When the breaking of the Sc-N bond in a cluster model of ScN, Sc(OH)2(H2O)-NHSc(OH)2(H2O), by HF with H3O⁺ participation in the aqueous phase (explicit solvation by 3 extra waters, 1 molar etchant in preassociated form, bond from metal to entering group formed first) is calculated with ωB97M-V/SMD//B3LYP-D4 (remark: this method missed its lab check; includes the metal's uptake of water; the metal may hold too few waters; forms with a further bridge, which can be much lower, were left out), the Gibbs energy of the first transition state relative to the separated reactants (Sc-F forms, 25 °C) is -144.2 kJ/mol, the Gibbs energy of the intermediate relative to the separated reactants (with the bond whole and a new group other than water on the metal, 25 °C) is -206.4 kJ/mol, the Gibbs energy of the second transition state relative to the separated reactants (Sc-N breaks and H transfer, 25 °C) is -152.5 kJ/mol and the Gibbs energy of the product complex relative to the separated reactants (25 °C) is -273.0 kJ/mol.